DFT results

compound; symmetry; case; theory; remark; result
clean RuAl(110); -; "surface Ru atom (bonded to H, 6 Al and 4 Ru, and to Si of the adsorbate; 0.1 Å above the adsorbate-free surface's top heavy atom; one of 2 alike) beside reacted SiH3Cl (split into SiH (on Ru), 2 × H (on Ru) and Cl (on Al and Ru)), coverage 1.00 × 10¹⁴ cm⁻²"; r²SCAN on r²SCAN+rVV10 geometries; other products may be lower; "ground-state partial charge on Ru from Bader analysis -1.86 e; Bader charge of Ru with the core hole (hole charge included) -1.71 e"
bare (0001)-oriented ruthenium surface; -; "surface Ru atom (bonded to 9 Ru, and to N of the adsorbate; 0.1 Å above the adsorbate-free surface's top heavy atom) beside intact adsorbed SiMe3(NMe2), coverage 0.99 × 10¹⁴ cm⁻²"; r²SCAN on r²SCAN+rVV10 geometries; -; "ground-state partial charge on Ru from Bader analysis 0.07 e; Bader charge of Ru with the core hole (hole charge included) -0.20 e"
molybdenum monocarbide; No. 187; diffusion of interstitial ruthenium; DFT-r2SCAN; -; "Q_B(Ru, TS) from Bader charge analysis -0.24 e; local magnetic moment on Ru in the transition state 0.0 μB; defect relaxation volume in the saddle-point configuration 22.2 Å^3; shortest Ru-C interatomic distance at the saddle point 1.94 Å; shortest Ru-Mo interatomic distance at the saddle point 2.29 Å"
Ti2CN; I41/amd; Ru on N's site, an ordered alloy; DFT-r2SCAN; -; "QTAIM atomic charge q(Ru) -0.94 e; Ru magnetic moment 0.0 μB; trace of the relaxation volume tensor 15.8 Å^3; closest Ru-Ti contact 2.16 Å; closest Ru-C contact 2.35 Å; closest Ru-N contact 2.56 Å"
Ru_i in amorphous Si2N2O; -; in the +1 charge state, mean over the most stable site of each cell; DFT-r2SCAN; "a learned potential made the glass; the guest binds to a flaw of the glass in some cells"; "Bader effective charge of Ru, positive for electron loss 0.30 e; total spin magnetic moment 1 μB"
bare, unpassivated (001) surface of the C54 polymorph of TiSi2; -; Ru atom (bonded to 6 C, and to 2 Si and 2 Ti of the surface) of intact adsorbed RuCp2, coverage 0.64 × 10¹⁴ cm⁻²; r²SCAN on r²SCAN+rVV10 geometries; "the thin slab distorts; the surface is metastable, as it has a lower form; partly dissociated, with a bond stretched by over 18%"; "ground-state partial charge on Ru from Bader analysis -0.22 e; Bader charge of Ru with the core hole (hole charge included) -0.48 e; Bader electrons gained by the adsorbate upon core-hole creation (overestimates the charge transfer) 1.05"
isolated ruthenium atom on a free-standing hexagonal BN monolayer with a divacancy; -; at its final position after adsorption; r²SCAN+rVV10; -; "Bader effective charge of Ru, positive for electron loss 0.49 e; Hirshfeld atomic spin moment, Ru 0.01 μB; total spin magnetic moment 0 μB; shortest ruthenium–nitrogen distance 1.98 Å; shortest ruthenium–boron distance 2.15 Å"
Ru_i in amorphous Ta36Si14N50; -; largest-void insertion with ionic relaxation, mean of the per-site values; DFT-r2SCAN; a learned potential made the glass; "electrons lost by Ru at its resting site (Bader analysis) -0.30 e; V_B(Ru), relaxed site 17.3 Å^3; magnetic moment of Ru at rest 0.0 μB; shortest Ru–X distance (X = any atom), relaxed geometry 2.06 Å"